Compound	Space group	Theory	net magnetic moment μ [Bohr magnetons per atom]
Sn5SbTe4	I4/m	r²SCAN+rVV10	0.00
ScCoSi (scandium cobalt silicide)	P6̄2m, #189	PBEsol	0.00
Mn2V3O8	P63mc	r²SCAN	0.00
Y₆Rh₂C (yttrium rhodium carbide)	P2₁/c, #14	r²SCAN	0.00
SrNiGe	Pnma	r²SCAN	0.00
KSi2BO6	P212121	r²SCAN	0.00
KLuMgSe₃ (potassium lutetium magnesium selenide)	Cmcm, #63	r²SCAN	0.00
half-Heusler RuNbSb	F4̄3m, #216	r²SCAN+rVV10	0.00